Computed values

* FNa5Nd4O16Si4 in #82: r2SCAN shifted to the HSE06 gap (remark: 4f levels left out) absorption threshold for vertical transitions at α = 1 μm⁻¹ 6.70 eV, calculated excess of the optical onset over the energy gap 0.37 eV, absorption threshold for vertical transitions at α = 10 μm⁻¹ 7.39 eV, absorption coefficient at 589 nm from direct transitions 0.00 per μm, ideal solar cell efficiency η (thickness L = 0.5 μm, direct absorption) 0.0 %
* K3O3PS in #161: r2SCAN shifted to the HSE06 gap absorption threshold for vertical transitions at α = 1 μm⁻¹ 5.33 eV, calculated excess of the optical onset over the energy gap 0.24 eV, absorption threshold for vertical transitions at α = 10 μm⁻¹ 6.39 eV, absorption coefficient at 589 nm from direct transitions 0.00 per μm, ideal solar cell efficiency η (thickness L = 0.5 μm, direct absorption) 0.0 %
* ordered EuI0.5Br1.5 in #186: r2SCAN+rVV10 shifted to the HSE06 gap absorption threshold for vertical transitions at α = 1 μm⁻¹ 3.25 eV, calculated excess of the optical onset over the energy gap 0.11 eV, absorption threshold for vertical transitions at α = 10 μm⁻¹ 3.59 eV, absorption coefficient at 589 nm from direct transitions 0.00 per μm, ideal solar cell efficiency η (thickness L = 0.5 μm, direct absorption) 2.4 %
* C12H12NaO12Y in #20: r2SCAN+rVV10 shifted to the HSE06 gap absorption threshold for vertical transitions at α = 1 μm⁻¹ 4.47 eV, calculated excess of the optical onset over the energy gap 0.70 eV, absorption threshold for vertical transitions at α = 10 μm⁻¹ 4.51 eV, absorption coefficient at 589 nm from direct transitions 0.00 per μm, ideal solar cell efficiency η (thickness L = 0.5 μm, direct absorption) 0.0 %
* CrCl3·6H2O in #15: r2SCAN+U+rVV10 shifted to the HSE06 gap absorption threshold for vertical transitions at α = 1 μm⁻¹ 5.15 eV, calculated excess of the optical onset over the energy gap 0.59 eV, absorption threshold for vertical transitions at α = 10 μm⁻¹ 5.92 eV, absorption coefficient at 589 nm from direct transitions 0.00 per μm, ideal solar cell efficiency η (thickness L = 0.5 μm, direct absorption) 0.0 %
* CaCl2H2O2Sr in #156: r2SCAN shifted to the HSE06 gap absorption threshold for vertical transitions at α = 1 μm⁻¹ 6.71 eV, calculated excess of the optical onset over the energy gap 0.02 eV, absorption threshold for vertical transitions at α = 10 μm⁻¹ 7.61 eV, absorption coefficient at 589 nm from direct transitions 0.00 per μm, ideal solar cell efficiency η (thickness L = 0.5 μm, direct absorption) 0.0 %
* K2O6PbSc2 in #12: r2SCAN shifted to the HSE06 gap absorption threshold for vertical transitions at α = 1 μm⁻¹ 3.97 eV, calculated excess of the optical onset over the energy gap 0.13 eV, absorption threshold for vertical transitions at α = 10 μm⁻¹ 4.17 eV, absorption coefficient at 589 nm from direct transitions 0.00 per μm, ideal solar cell efficiency η (thickness L = 0.5 μm, direct absorption) 0.0 %
* melilite-type CuO7Si2Sr2: r2SCAN shifted to the HSE06 gap absorption threshold for vertical transitions at α = 1 μm⁻¹ 3.96 eV, calculated excess of the optical onset over the energy gap 0.02 eV, absorption threshold for vertical transitions at α = 10 μm⁻¹ 3.96 eV, absorption coefficient at 589 nm from direct transitions 0.00 per μm, ideal solar cell efficiency η (thickness L = 0.5 μm, direct absorption) 0.0 %
* Na5IBr4 in I4/mmm: r2SCAN+rVV10 shifted to the HSE06 gap absorption threshold for vertical transitions at α = 1 μm⁻¹ 5.08 eV, calculated excess of the optical onset over the energy gap 0.12 eV, absorption threshold for vertical transitions at α = 10 μm⁻¹ 6.05 eV, absorption coefficient at 589 nm from direct transitions 0.00 per μm, ideal solar cell efficiency η (thickness L = 0.5 μm, direct absorption) 0.0 %
* RbGaO2 in Pbca: r2SCAN shifted to the HSE06 gap absorption threshold for vertical transitions at α = 1 μm⁻¹ 5.00 eV, calculated excess of the optical onset over the energy gap 0.12 eV, absorption threshold for vertical transitions at α = 10 μm⁻¹ 5.55 eV, absorption coefficient at 589 nm from direct transitions 0.00 per μm, ideal solar cell efficiency η (thickness L = 0.5 μm, direct absorption) 0.0 %
* C9H27Ge4 in R-3: r2SCAN+rVV10 shifted to the HSE06 gap absorption threshold for vertical transitions at α = 1 μm⁻¹ 5.17 eV, calculated excess of the optical onset over the energy gap 0.04 eV, absorption threshold for vertical transitions at α = 10 μm⁻¹ 5.46 eV, absorption coefficient at 589 nm from direct transitions 0.00 per μm, ideal solar cell efficiency η (thickness L = 0.5 μm, direct absorption) 0.0 %
* O5Rb6Zn2 in #12: r2SCAN shifted to the HSE06 gap absorption threshold for vertical transitions at α = 1 μm⁻¹ 2.93 eV, calculated excess of the optical onset over the energy gap 0.14 eV, absorption threshold for vertical transitions at α = 10 μm⁻¹ 4.10 eV, absorption coefficient at 589 nm from direct transitions 0.00 per μm, ideal solar cell efficiency η (thickness L = 0.5 μm, direct absorption) 5.1 %
* Cl6PbRbRh in #149: r2SCAN+rVV10 shifted to the HSE06 gap absorption threshold for vertical transitions at α = 1 μm⁻¹ 3.08 eV, calculated excess of the optical onset over the energy gap 0.17 eV, absorption threshold for vertical transitions at α = 10 μm⁻¹ 4.59 eV, absorption coefficient at 589 nm from direct transitions 0.00 per μm, ideal solar cell efficiency η (thickness L = 0.5 μm, direct absorption) 2.4 %
* BrF2GeK in #11: r2SCAN+rVV10 shifted to the HSE06 gap absorption threshold for vertical transitions at α = 1 μm⁻¹ 4.63 eV, calculated excess of the optical onset over the energy gap 0.08 eV, absorption threshold for vertical transitions at α = 10 μm⁻¹ 4.67 eV, absorption coefficient at 589 nm from direct transitions 0.00 per μm, ideal solar cell efficiency η (thickness L = 0.5 μm, direct absorption) 0.0 %
* Cu2DyF8Na in #97: r2SCAN shifted to the HSE06 gap (remark: 4f levels left out) absorption threshold for vertical transitions at α = 1 μm⁻¹ 5.67 eV, calculated excess of the optical onset over the energy gap 0.06 eV, absorption threshold for vertical transitions at α = 10 μm⁻¹ 5.98 eV, absorption coefficient at 589 nm from direct transitions 0.00 per μm, ideal solar cell efficiency η (thickness L = 0.5 μm, direct absorption) 0.0 %
* Cl4KMnNa in #11: r2SCAN+U+rVV10 shifted to the HSE06 gap absorption threshold for vertical transitions at α = 1 μm⁻¹ 5.66 eV, calculated excess of the optical onset over the energy gap 0.36 eV, absorption threshold for vertical transitions at α = 10 μm⁻¹ 6.56 eV, absorption coefficient at 589 nm from direct transitions 0.00 per μm, ideal solar cell efficiency η (thickness L = 0.5 μm, direct absorption) 0.0 %
* VBrCl2 in P-1: r2SCAN+U+rVV10 shifted to the HSE06 gap absorption threshold for vertical transitions at α = 1 μm⁻¹ 2.89 eV, calculated excess of the optical onset over the energy gap 0.08 eV, absorption threshold for vertical transitions at α = 10 μm⁻¹ 3.49 eV, absorption coefficient at 589 nm from direct transitions 0.00 per μm, ideal solar cell efficiency η (thickness L = 0.5 μm, direct absorption) 5.3 %
* Cl6CsPbTb in #149: r2SCAN+rVV10 shifted to the HSE06 gap (remark: 4f levels left out) absorption threshold for vertical transitions at α = 1 μm⁻¹ 5.63 eV, calculated excess of the optical onset over the energy gap 0.04 eV, absorption threshold for vertical transitions at α = 10 μm⁻¹ 5.69 eV, absorption coefficient at 589 nm from direct transitions 0.00 per μm, ideal solar cell efficiency η (thickness L = 0.5 μm, direct absorption) 0.0 %
* SrLaCuAlO5 in Pbcm: r2SCAN shifted to the HSE06 gap absorption threshold for vertical transitions at α = 1 μm⁻¹ 3.53 eV, calculated excess of the optical onset over the energy gap 0.66 eV, absorption threshold for vertical transitions at α = 10 μm⁻¹ 3.61 eV, absorption coefficient at 589 nm from direct transitions 0.00 per μm, ideal solar cell efficiency η (thickness L = 0.5 μm, direct absorption) 0.9 %
* C4H8Cl3NO in Cc: r2SCAN+rVV10 shifted to the HSE06 gap absorption threshold for vertical transitions at α = 1 μm⁻¹ 5.42 eV, calculated excess of the optical onset over the energy gap 0.17 eV, absorption threshold for vertical transitions at α = 10 μm⁻¹ 6.43 eV, absorption coefficient at 589 nm from direct transitions 0.00 per μm, ideal solar cell efficiency η (thickness L = 0.5 μm, direct absorption) 0.0 %
* C6H9N5Pd in #2: r2SCAN+rVV10 shifted to the HSE06 gap absorption threshold for vertical transitions at α = 1 μm⁻¹ 5.22 eV, calculated excess of the optical onset over the energy gap 0.57 eV, absorption threshold for vertical transitions at α = 10 μm⁻¹ 5.63 eV, absorption coefficient at 589 nm from direct transitions 0.00 per μm, ideal solar cell efficiency η (thickness L = 0.5 μm, direct absorption) 0.0 %
* sodium stannate in #15: r2SCAN shifted to the HSE06 gap absorption threshold for vertical transitions at α = 1 μm⁻¹ 4.56 eV, calculated excess of the optical onset over the energy gap 0.17 eV, absorption threshold for vertical transitions at α = 10 μm⁻¹ 5.02 eV, absorption coefficient at 589 nm from direct transitions 0.00 per μm, ideal solar cell efficiency η (thickness L = 0.5 μm, direct absorption) 0.0 %
* C12H20Ca2CuN6O22 in #2: r2SCAN+rVV10 shifted to the HSE06 gap absorption threshold for vertical transitions at α = 1 μm⁻¹ 4.50 eV, calculated excess of the optical onset over the energy gap 0.56 eV, absorption threshold for vertical transitions at α = 10 μm⁻¹ 4.85 eV, absorption coefficient at 589 nm from direct transitions 0.00 per μm, ideal solar cell efficiency η (thickness L = 0.5 μm, direct absorption) 0.0 %
* H2NaO8P2V in #15: r2SCAN+U shifted to the HSE06 gap absorption threshold for vertical transitions at α = 1 μm⁻¹ 3.68 eV, calculated excess of the optical onset over the energy gap 0.30 eV, absorption threshold for vertical transitions at α = 10 μm⁻¹ 5.41 eV, absorption coefficient at 589 nm from direct transitions 0.00 per μm, ideal solar cell efficiency η (thickness L = 0.5 μm, direct absorption) 0.2 %